We ran GFN1-xTB (tight binding) on ordered Ge0.75Si0.25 in P3m1, no. 156 and found that its lowest optical phonon frequency at Γ (imaginary shown as negative) is 54.42 cm-1.
We ran PET-OMat-S+D3(BJ) (machine-learned potential) on Cd2HgS3 in I-4m2, no. 119 and found that its lowest optical phonon frequency at Γ (imaginary shown as negative) is 31.46 cm-1.
We ran DFT-PBEsol on ordered Hf0.75Zr0.25O2 in Amm2, no. 38 and found that its lowest optical phonon frequency at Γ (imaginary shown as negative) is 87.82 cm-1, its mean clamped-ion dielectric constant is 5.250 and its mean long-wavelength refractive index is 2.291.
When O4SiTi in P2, no. 3 is calculated with MACE-MPA-0 (machine-learned potential), the lowest optical phonon frequency at Γ (imaginary shown as negative) is 40.49 cm-1.
We ran PET-OMat-S (machine-learned potential) on InGa2As2Sb in Imm2 and found that its lowest optical phonon frequency at Γ (imaginary shown as negative) is 49.16 cm-1.
We ran DFT-PBEsol on As3Ga2In in Imm2, no. 44 ((010) biaxial strain, ε = +0.5%) and found that its lowest optical phonon frequency at Γ (imaginary shown as negative) is 57.60 cm-1.
We ran MACE-MPA-0 (machine-learned potential) on NiPdSi4 in R-3m, no. 166 (remark: doubtful: it relaxed to a cell whose proportions differ from the given one's by over 8%) and found that its lowest optical phonon frequency at Γ (imaginary shown as negative) is 30.75 cm-1.
When wurtzite AlSb in P63mc (+0.5% biaxial strain in the (11-20) plane) is calculated with DFT-PBEsol, the lowest optical phonon frequency at Γ (imaginary shown as negative) is 44.85 cm-1.